First-principles data

TiSi3Ge4 (Pm)
functional: PET-OMat-S (machine-learned potential)
remark: without LO-TO splitting
highest zone-center phonon: 442 cm⁻¹

BeCd2Te3 (P3m1), -2.4% biaxial strain in the (0001) plane
functional: r²SCAN
lowest optical phonon at the zone centre (negative if imaginary): 19.60 cm⁻¹
mean electronic relative permittivity: 7.454
long-wavelength refractive index (mean over directions): 2.730

Zr4Te3Se (C2, no. 5)
functional: HSE
lowest optical phonon at the zone centre (negative if imaginary): 97.39 cm⁻¹

AuSn2 (Pnnm, no. 58), (010) plane strained biaxially by +4.5%, remaining dimensions unchanged
functional: HSE
remark: without LO-TO splitting
highest zone-center phonon: 136 cm⁻¹

MgCd5ZnTe7 (R3m, no. 160)
functional: PBEsol+D3
electron effective mass: 0.07 electron masses

TaTiWMo (F-43m)
functional: PET-OMAD-S (machine-learned potential)
remark: without LO-TO splitting
highest zone-center phonon: 262 cm⁻¹

CoSn2I6 (C2/m, no. 12)
functional: r²SCAN
remark: doubtful: it includes the strain energy of another functional's geometry
formation energy: -0.57 eV per atom

Rb2NbSeCl5 (I4mm, no. 107), 4 GPa
functional: r²SCAN
volume: 25.0 Å³ per atom